DFT results

Within DFT (PBEsol), a neutral Al-on-Ga antisite defect (Al_Ga) in Al3GaCo3 [R-3m, #166] (28-atom supercell) is found to have a density of states within about 0.4 eV of the Fermi energy of 0.535 states/eV per atom, a near-E_F spin polarization of 8.25 %, a total spin magnetic moment of the cell of 2.602 μ_B and a maximum spin magnetic moment on a single atom of 0.236 μ_B.

IrB3 [P63/mmc] was studied in hybrid DFT (HSE06), where its density of states within about 0.4 eV of the Fermi energy equals 0.311 states/eV per atom.

Within DFT (PBEsol), ordered W0.25Mo0.75Ru3 [P-6m2, #187] is found to have a density of states within about 0.4 eV of the Fermi energy of 0.978 states/eV per atom.

Tl on the Hg site (Tl_Hg) in HgAg2GeTe4 [I-4, #82] (on 1 of 4 sublattice sites) was studied in PET-MAD-S 1.6 (machine-learned potential), where its substitution energy E_sub equals 0.09 eV.

Within DFT (r2SCAN), Si on the Se site (Si_Se) (site 1 of 2) in Sc2Se3 [Fddd, #70] (on 1 of 24 sublattice sites) is found to have an a-axis length of 7.734 angstrom, a cell length b of 10.93 angstrom, a lattice parameter c of 23.08 angstrom, a mean dopant–neighbour distance over the 4 closest atoms of 2.798 angstrom and a per-atom volume change ΔV/V_0 of 0.158 %.

The (001) facet of MoMg3N4 [C2/m, #12] (film 12.1 angstroms in thickness) was studied in r²SCAN+D3(BJ), where its electron affinity equals 2.18 eV.

Within DFT (PBEsol), a neutral H vacancy (V_H) (site 2 of 2) in RhLi3H4 [Cmcm, #63] (48-atom supercell) is found to have a total spin magnetic moment of the cell of 1 μ_B.

Within SOGGA, LuLiS2 [R-3m, #166] is found to have an atomic volume of 18.5 Å^3/atom.

Within DFT (PBEsol), Mn on the Ru site (Mn_Ru) (next to 11 Cu and 1 Ru) in Cu8Ru3 [C2/m, #12] (on 1 of 9 sublattice sites) is found to have a substitution energy E_sub of -0.71 eV.

Sn5Co2Lu2La2 [Cm, #8] was studied in hybrid DFT (HSE06), where its calculated band gap equals 0.00 eV.

Within r²SCAN+SOC, the (10-11) facet of Sn3Au2 [R-3c, #167] (film 8.8 angstroms in thickness) (remark: doubtful: it includes the strain energy of another functional's geometry) is found to have a specific surface energy of 0.50 J/m2.

Ca on the K site (Ca_K) in ordered Cs0.5K0.5O [C2/c, #15] (on 1 of 8 sublattice sites) was studied in DFT (r2SCAN), where its total spin magnetic moment of the cell equals 1 μ_B and its maximum spin magnetic moment on a single atom equals 0.038 μ_B.

La on the Ba site (La_Ba) in CuBa [R-3m, #166] (on 1 of 14 sublattice sites) was studied in SevenNet-0 (machine-learned potential), where its substitution energy E_sub equals 0.20 eV.

Within DFT (PBEsol), the (110) facet of CdS [P42/mnm, #136] (film 7.5 angstroms in thickness) is found to have a specific surface energy of 1.17 J/m2.

ordered Sr0.75Ca0.25O [Pm-3m, #221] was studied in SevenNet-0 (machine-learned potential), where its v_L (polycrystal) equals 5.941 km/s, its polycrystalline shear wave velocity equals 3.459 km/s and its Θ_D (elastic) equals 445.6 K.

Within DFT (r2SCAN), SnY4N2S [P-6m2, #187] is found to have a density of states within about 0.4 eV of the Fermi energy of 0.319 states/eV per atom.

The (010) facet of ordered InP0.5Sb0.5 [Ima2, #46] (film 11.0 angstroms in thickness) was studied in DFT (r2SCAN), where its specific surface energy equals 0.46 J/m2.

Within PET-OMat-S (machine-learned potential), NiCo2La6 [P-31m, #162] is found to have a G_VRH of 7.46 GPa, an isotropic Young's modulus in the Voigt–Reuss–Hill (VRH) scheme of 20.29 GPa, a second-order elastic constant C11 of 44.87 GPa, a second-order elastic constant C12 of 21.41 GPa, a second-order elastic constant C13 of 15.06 GPa and a second-order elastic constant C33 of 30.24 GPa.

Within DFT (LDA), the (101) facet of Al2Cu4Y [I4/mmm, #139] (film 11.9 angstroms in thickness) is found to have a density of states within about 0.2 eV of the Fermi energy of 0.351 states/eV per atom.

The (100) facet of α-PdTi (film 11.3 angstroms in thickness) was studied in hybrid DFT (HSE06), where its density of states within about 0.2 eV of the Fermi energy equals 0.767 states/eV per atom.

Within hybrid DFT (HSE06), the (001) facet of CdNaAs [Pnma, #62] (film 8.0 angstroms in thickness) is found to have a valence band maximum below the vacuum level of 3.37 eV.

A neutral He interstitial defect (He_i) in YLa3Sb4 [Cmmm, #65] (relative to the pure elements, supercell of 32 atoms) was studied in hybrid DFT (HSE06) (remark: doubtful: it includes the strain energy of another functional's geometry), where its defect formation enthalpy ΔH_f equals 1.23 eV.

Se on the S site (Se_S) (next to 2 Nb and 1 Ta) in a sheet of Nb2TaHfS8 (on 1 of 24 sublattice sites) was studied in DFT (PBEsol), where its substitution energy E_sub equals 0.38 eV.

Within DFT (r2SCAN), the (110) facet of Sn5Pd2La4 [C2/m, #12] (film 4.3 angstroms in thickness) is found to have a specific surface energy of 1.04 J/m2.

The (001) facet of CuZrSi [Pnma, #62] (film 10.8 angstroms in thickness) was studied in r²SCAN+SOC, where its density of states within about 0.2 eV of the Fermi energy equals 0.605 states/eV per atom.

ZnK4P2 [R-3m, #166] was studied in HSE03, where its calculated band gap equals 1.53 eV.

Within MACE-MPA-0 (machine-learned potential), a neutral Cd vacancy in a sheet of CdI2 (36-atom cell, I-rich) is found to have a defect formation enthalpy ΔH_f of -0.60 eV.

Within DFT (PBEsol), PtTa [P4/mmm, #123] (remark: without LO-TO splitting) is found to have a highest optical phonon frequency at Γ of 162 cm^-1.

Within hybrid DFT (HSE06), the (101) facet of CuRh5 [P4/mmm, #123] (film 10.4 angstroms in thickness) is found to have a calculated band gap of 0.00 eV.

The (010) facet of ScY5N6 [C2/m, #12] (film 5.1 angstroms in thickness) was studied in hybrid DFT (HSE06) (remark: doubtful: the k-mesh, or the interpolation on it, may be too coarse), where its calculated band gap equals 0.15 eV.

Within DFT (r2SCAN), the (100) facet of Pd2LuSi [Pnma, #62] (film 3.6 angstroms in thickness) is found to have a specific surface energy of 1.69 J/m2.

Mg2Cu7Ca3 [R-3m, #166] was studied in DFT (LDA) (remark: doubtful: it includes the strain energy of another functional's geometry), where its formation energy equals -0.07 eV per atom.